Relaxed structures from a DFT study of Si on Al's site next to a vacancy of Al in AlN (P63mc)

They can include metastable forms, forms that only their symmetry keeps from distorting, and reference structures, such as a clean host or a free molecule. Many lattices were held, and may come from another functional. Learned potentials proposed many of the starting structures, and made any amorphous part.

A supercell with the defect (34 Al, 36 N and 1 Si atoms, charge +1, net moment 3 μB), relaxed in r2SCAN:
71
Lattice="-7.7678 -2.6908 -4.9789 7.7678 2.6908 -4.9789 4.6607 -8.0725 4.9789" pbc="T T T"
N -1.563 -0.901 -8.051
N 1.573 -0.894 -8.043
Al 0.006 -1.751 -7.464
N -1.56 -4.484 -5.594
N 1.569 -4.473 -5.563
N 4.657 -4.506 -5.567
N -3.111 -1.799 -5.585
N 0.013 -1.787 -5.561
N 3.168 -1.731 -5.531
N 4.643 0.786 -5.533
Al 1.552 -6.282 -4.983
Al 4.652 -6.296 -4.976
Al -3.093 -3.581 -4.978
Al -0.003 -3.59 -4.994
Al 3.133 -3.588 -4.98
Al -1.56 -0.903 -4.984
Al 1.549 -0.871 -4.972
Si 4.658 -0.908 -4.969
Al 6.18 1.776 -4.947
N 4.644 -0.892 -3.181
N -4.645 -6.26 -3.061
N -1.548 -6.265 -3.074
N 1.551 -6.283 -3.093
N 4.654 -6.286 -3.076
N 7.775 -6.28 -3.071
N -3.102 -3.583 -3.096
N -0.008 -3.594 -3.078
N 3.113 -3.58 -3.094
N 6.208 -3.601 -3.078
N -1.568 -0.907 -3.085
N 1.553 -0.892 -3.088
N 7.772 -0.893 -2.862
Al -3.091 -7.177 -2.482
Al -0.003 -7.167 -2.49
Al 3.097 -7.169 -2.487
Al 6.213 -7.164 -2.488
Al -4.637 -4.469 -2.485
Al 1.548 -4.483 -2.534
Al 4.654 -4.493 -2.488
Al 7.764 -4.486 -2.485
Al -3.11 -1.811 -2.503
Al -0.004 -1.806 -2.529
Al 3.086 -1.801 -2.503
Al 6.191 -1.821 -2.524
Al 9.364 -1.812 -2.49
Al 4.65 0.908 -2.493
Al -1.556 -4.47 -2.45
N 1.756 -4.591 -0.661
N 0.006 -1.584 -0.657
N -1.551 -9.865 -0.584
N -0.015 -7.164 -0.588
N 3.102 -7.185 -0.588
N 6.205 -7.168 -0.592
N -1.775 -4.502 -0.579
N 4.67 -4.483 -0.586
N 7.775 -4.499 -0.588
N 10.86 -4.513 -0.59
N 3.128 -1.782 -0.607
Al -0.002 -8.963 0.001
Al -1.568 -6.268 0.01
Al 1.539 -6.318 0.026
Al 4.649 -6.275 0.005
Al 7.743 -6.284 0.013
Al 3.152 -3.551 0.027
Al 6.225 -3.585 0.005
Al 1.605 -0.885 0.026
N 1.554 -6.284 1.909
N 4.656 -6.281 1.904
N 7.762 -6.278 1.902
Al 3.109 -7.189 2.489
Al 6.206 -7.176 2.497

A supercell with the defect (34 Al, 36 N and 1 Si atoms, charge +1, net moment 3 μB), relaxed in HSE06:
71
Lattice="-7.7678 -2.6908 -4.9789 7.7678 2.6908 -4.9789 4.6607 -8.0725 4.9789" pbc="T T T"
N -1.563 -0.904 -8.052
N 1.571 -0.895 -8.043
Al 0.005 -1.743 -7.455
N -1.56 -4.484 -5.597
N 1.567 -4.474 -5.559
N 4.653 -4.511 -5.567
N -3.114 -1.8 -5.587
N 0.011 -1.788 -5.556
N 3.163 -1.73 -5.529
N 4.641 0.781 -5.534
Al 1.552 -6.285 -4.983
Al 4.649 -6.296 -4.977
Al -3.092 -3.581 -4.978
Al -0.006 -3.592 -4.988
Al 3.134 -3.587 -4.98
Al -1.563 -0.903 -4.984
Al 1.55 -0.871 -4.971
Si 4.663 -0.918 -4.976
Al 6.171 1.777 -4.949
N 4.643 -0.894 -3.185
N -4.647 -6.26 -3.061
N -1.548 -6.265 -3.074
N 1.55 -6.285 -3.094
N 4.652 -6.288 -3.077
N 7.774 -6.28 -3.073
N -3.104 -3.584 -3.097
N -0.009 -3.595 -3.074
N 3.113 -3.58 -3.095
N 6.207 -3.603 -3.08
N -1.571 -0.908 -3.086
N 1.552 -0.892 -3.088
N 7.774 -0.894 -2.847
Al -3.09 -7.177 -2.481
Al -0.004 -7.168 -2.491
Al 3.096 -7.17 -2.488
Al 6.212 -7.163 -2.488
Al -4.636 -4.469 -2.481
Al 1.549 -4.485 -2.545
Al 4.655 -4.494 -2.49
Al 7.762 -4.487 -2.486
Al -3.112 -1.812 -2.504
Al -0.005 -1.804 -2.54
Al 3.086 -1.801 -2.506
Al 6.182 -1.825 -2.526
Al 9.373 -1.817 -2.479
Al 4.647 0.905 -2.496
Al -1.561 -4.472 -2.435
N 1.767 -4.596 -0.666
N 0.007 -1.571 -0.663
N -1.552 -9.864 -0.584
N -0.018 -7.162 -0.589
N 3.102 -7.186 -0.589
N 6.204 -7.169 -0.593
N -1.77 -4.496 -0.573
N 4.672 -4.484 -0.587
N 7.776 -4.501 -0.589
N 10.858 -4.515 -0.591
N 3.127 -1.783 -0.608
Al -0.004 -8.96 -0.001
Al -1.576 -6.258 0.002
Al 1.538 -6.325 0.025
Al 4.649 -6.276 0.004
Al 7.742 -6.287 0.011
Al 6.226 -3.585 0.005
Al 3.161 -3.549 0.028
Al 1.612 -0.877 0.026
N 1.553 -6.283 1.908
N 4.654 -6.281 1.903
N 7.761 -6.278 1.901
Al 3.108 -7.19 2.489
Al 6.206 -7.174 2.495

A supercell with the defect (34 Al, 36 N and 1 Si atoms, charge +1, net moment 3 μB), relaxed in PBEsol:
71
Lattice="-7.7678 -2.6908 -4.9789 7.7678 2.6908 -4.9789 4.6607 -8.0725 4.9789" pbc="T T T"
N -1.563 -0.896 -8.047
N 1.576 -0.891 -8.041
Al 0.008 -1.762 -7.48
N -1.559 -4.482 -5.592
N 1.572 -4.471 -5.568
N 4.661 -4.502 -5.567
N -3.108 -1.799 -5.581
N 0.017 -1.784 -5.566
N 3.174 -1.73 -5.532
N 4.644 0.792 -5.532
Al 1.554 -6.277 -4.982
Al 4.654 -6.298 -4.974
Al -3.094 -3.581 -4.978
Al 0.001 -3.587 -5.005
Al 3.132 -3.587 -4.98
Al -1.556 -0.903 -4.982
Al 1.547 -0.869 -4.972
Si 4.645 -0.892 -4.961
Al 6.194 1.772 -4.947
N 4.647 -0.888 -3.18
N -4.642 -6.258 -3.06
N -1.546 -6.264 -3.073
N 1.552 -6.279 -3.091
N 4.655 -6.283 -3.075
N 7.777 -6.279 -3.068
N -3.1 -3.581 -3.093
N -0.005 -3.592 -3.087
N 3.114 -3.578 -3.093
N 6.209 -3.6 -3.074
N -1.564 -0.907 -3.082
N 1.556 -0.893 -3.087
N 7.771 -0.893 -2.885
Al -3.092 -7.176 -2.486
Al 0.001 -7.167 -2.49
Al 3.099 -7.167 -2.485
Al 6.214 -7.164 -2.488
Al -4.637 -4.469 -2.489
Al -1.55 -4.467 -2.474
Al 1.547 -4.479 -2.517
Al 4.652 -4.491 -2.485
Al 7.768 -4.485 -2.483
Al -3.107 -1.807 -2.502
Al 0 -1.808 -2.511
Al 3.088 -1.8 -2.499
Al 6.201 -1.814 -2.526
Al 9.355 -1.804 -2.506
Al 4.653 0.912 -2.49
N -1.549 -9.866 -0.581
N -0.012 -7.167 -0.587
N 3.104 -7.183 -0.585
N 6.208 -7.165 -0.59
N 1.732 -4.578 -0.648
N -1.787 -4.511 -0.588
N 4.67 -4.482 -0.584
N 7.777 -4.496 -0.586
N 10.863 -4.511 -0.588
N 3.131 -1.781 -0.606
N 0.006 -1.615 -0.643
Al 0.002 -8.966 0.004
Al -1.56 -6.284 0.018
Al 1.539 -6.305 0.026
Al 4.649 -6.273 0.006
Al 7.745 -6.28 0.014
Al 3.137 -3.554 0.024
Al 6.225 -3.583 0.003
Al 1.594 -0.896 0.023
N 1.556 -6.286 1.913
N 4.658 -6.279 1.906
N 7.763 -6.277 1.905
Al 3.111 -7.189 2.49
Al 6.207 -7.177 2.499

A supercell with the defect (34 Al, 36 N and 1 Si atoms, charge +1, net moment 3 μB), relaxed in RPBE:
71
Lattice="-7.7678 -2.6908 -4.9789 7.7678 2.6908 -4.9789 4.6607 -8.0725 4.9789" pbc="T T T"
N -1.563 -0.897 -8.048
N 1.576 -0.893 -8.041
Al 0.007 -1.762 -7.482
N -1.557 -4.482 -5.597
N 1.571 -4.471 -5.571
N 4.662 -4.5 -5.567
N -3.109 -1.799 -5.581
N 0.017 -1.786 -5.568
N 3.177 -1.731 -5.532
N 4.645 0.792 -5.533
Al 1.554 -6.278 -4.983
Al 4.654 -6.297 -4.975
Al -3.093 -3.582 -4.978
Al 0 -3.588 -5.002
Al 3.131 -3.588 -4.98
Al -1.555 -0.903 -4.983
Al 1.548 -0.87 -4.973
Si 4.653 -0.894 -4.962
Al 6.193 1.77 -4.947
N 4.647 -0.888 -3.178
N -4.644 -6.258 -3.06
N -1.547 -6.262 -3.072
N 1.551 -6.278 -3.09
N 4.655 -6.283 -3.075
N 7.776 -6.279 -3.068
N -3.098 -3.583 -3.092
N -0.006 -3.593 -3.085
N 3.112 -3.579 -3.092
N 6.209 -3.601 -3.075
N -1.563 -0.908 -3.081
N 1.554 -0.894 -3.086
N 7.771 -0.893 -2.908
Al -3.092 -7.175 -2.485
Al 0 -7.167 -2.49
Al 3.098 -7.167 -2.486
Al 6.213 -7.165 -2.488
Al -4.635 -4.469 -2.489
Al -1.548 -4.466 -2.465
Al 1.544 -4.479 -2.518
Al 4.652 -4.492 -2.485
Al 7.767 -4.485 -2.483
Al -3.107 -1.807 -2.502
Al -0.001 -1.811 -2.511
Al 3.088 -1.8 -2.5
Al 6.201 -1.814 -2.531
Al 9.354 -1.805 -2.507
Al 4.653 0.912 -2.49
N -1.551 -9.869 -0.581
N -0.014 -7.167 -0.587
N 3.102 -7.181 -0.585
N 6.207 -7.166 -0.59
N 1.716 -4.569 -0.643
N -1.761 -4.496 -0.577
N 4.667 -4.481 -0.583
N 7.776 -4.497 -0.585
N 10.863 -4.513 -0.587
N 3.131 -1.781 -0.606
N 0.006 -1.632 -0.637
Al 0 -8.966 0.003
Al -1.56 -6.277 0.016
Al 1.536 -6.306 0.026
Al 4.649 -6.273 0.006
Al 7.745 -6.281 0.014
Al 3.136 -3.552 0.025
Al 6.223 -3.582 0.002
Al 1.595 -0.898 0.024
N 1.555 -6.286 1.912
N 4.658 -6.279 1.907
N 7.762 -6.277 1.905
Al 3.11 -7.188 2.49
Al 6.207 -7.177 2.498
